Calculated properties

When cubic Cu4IrTi (F-43m, cubic) (+2.4% biaxial strain in the (001) plane) is calculated with HSE06 hybrid DFT, the mean atomic volume is 13 Å³ per atom. We ran r2SCAN meta-GGA on Y2Mn3CoSi4 (P-4m2) (remark: doubtful) and found that its elastic stiffness constant C44 is 104.2 GPa, its Poisson's ratio (Hill) is 0.206, its longitudinal sound speed in the polycrystalline material is 6.555 km s⁻¹, its polycrystalline shear wave velocity is 3.988 km s⁻¹ and its Debye temperature from elastic constants is 525.0 K.